Calculated properties

* tetragonal Pd₂IrRh₅ (I4/mmm, tetragonal): r2SCAN imaginary part of the interband dielectric function at 3 eV 15, imaginary part of the interband dielectric function at 5 eV 4.1
* orthorhombic Au₂BaGeTe₄ (I222, orthorhombic): r2SCAN+rVV10 ΔE_f -0.56 eV atom⁻¹
* monoclinic BiGaSr₄ (C2/c, monoclinic): r2SCAN Sr 4d partial density of states at the Fermi level per eV per Sr atom 0.17, Ga 4s partial density of states at the Fermi level per eV per Ga atom 0.024, Ga 4p partial density of states at the Fermi level per eV per Ga atom 0.30, Bi 6s partial density of states at the Fermi level per eV per Bi atom 0.012, Bi 6p partial density of states at the Fermi level per eV per Bi atom 0.046
* triclinic C₁₁H₈BrN₃O (P1̄, triclinic): r2SCAN+rVV10 electron effective mass at 7° from the c axis 2.8 m_0, electron effective mass m_e* at 14° to [110] 8.2 m_0
* Na3IBr2 (Immm): HSE06 calculated smallest direct band-gap energy E_g,dir 4.77 eV, calculated electronic band gap E_g with SOC included 4.58 eV, calculated smallest direct gap including spin–orbit coupling (SOC) 4.58 eV
* Pa2NHSe2 (Ibam): r2SCAN density of electronic states at ε_F 0.29 per eV per atom
* rhombohedral PbGeTe₂ (R3̄m, rhombohedral): r2SCAN+rVV10 hole eff. mass (ab plane) 0.099 m_0, effective mass of holes in the c direction 0.19 m_0
* triclinic copper(II) triflate (P1̄, triclinic): r2SCAN+rVV10 electron mass 2° off the a-axis 16 m_0
* monoclinic PuPbBr₆ (C2/m, monoclinic): HSE06 calculated band gap 1.37 eV
* trigonal GaZn₂Sc₃ (P3̄m1, trigonal): r2SCAN ⟨V_Bader⟩(Sc) 12.2 Å3, ⟨V_Bader⟩(Zn) 23.5 Å3, ⟨V_Bader⟩(Ga) 27.3 Å3
* triclinic UAgLi₂Br₈ (P1̄, triclinic): HSE06 magnitude of the largest U magnetic moment within atomic spheres 1.18 μ_B
* cubic Zn₃CuK₄F₁₂ (Im3̄m, cubic): r2SCAN calculated band gap 0.98 eV
* LaSc2Zn (Immm): r2SCAN average spin moment per Sc atom including induced moments 0.41 μ_B
* trigonal RuLiRbF₆ (P312, trigonal): r2SCAN ΔE_f -2.56 eV atom⁻¹
* rhombohedral Au₄Mg₂CaSr (R3̄m, rhombohedral): r2SCAN λ at the reflectance dip 610 nm, reflectivity at the dip 59 %
* orthorhombic ZnFr₂Ge (Cmcm, orthorhombic): r2SCAN atomic volume 40.8 A^3/atom
* monoclinic ZrSrBr₆ (C2/m, monoclinic): r2SCAN+rVV10 calculated band gap 2.93 eV
* La2Ni4Sb3P (P-4m2): r2SCAN antimony 5s occupation number per atom 1.5, centre of gravity of the occupied Sb 5s states with respect to the Fermi energy -10.12 eV, antimony 5p occupation number per atom 3.5, centre of gravity of the occupied Sb 5p states with respect to the Fermi energy -3.71 eV, phosphorus 3p occupation number per atom 3.6, centre of gravity of the occupied P 3p states with respect to the Fermi energy -3.97 eV
* RbCoOs2O8 (C2/m): HSE06 magnitude of the largest Co magnetic moment within atomic spheres 2.52 μ_B, magnitude of the largest Os magnetic moment within atomic spheres 0.48 μ_B, magnitude of the largest O magnetic moment within atomic spheres 0.14 μ_B
* monoclinic LaCaO₂I (P2₁/m, monoclinic): r2SCAN+rVV10 average Bader charge of Ca 1.56 e, average Bader charge of La 2.02 e, average Bader charge of O -1.40 e, average Bader charge of I -0.79 e
* monoclinic La₄N₂SeS₂ (C2/m, monoclinic): r2SCAN+rVV10 electron effective mass 0.85 m_0
* cubic Pb₃TlCs₄F₁₂ (Im3̄m, cubic): r2SCAN cesium 5p occupation number per atom 5.9, centre of gravity of the occupied Cs 5p states with respect to the Fermi energy -8.22 eV, thallium 6s occupation number per atom 1.4, centre of gravity of the occupied Tl 6s states with respect to the Fermi energy -3.59 eV, thallium 6p occupation number per atom 0.5, centre of gravity of the occupied Tl 6p states with respect to the Fermi energy -4.95 eV
* orthorhombic PbLi₂TeO₆ (Pnn2, orthorhombic): r2SCAN calculated smallest direct gap including spin–orbit coupling (SOC) 2.06 eV
* Na3Tl3MnBr8 (R-3m): r2SCAN+U+rVV10 ΔE_f -1.32 eV atom⁻¹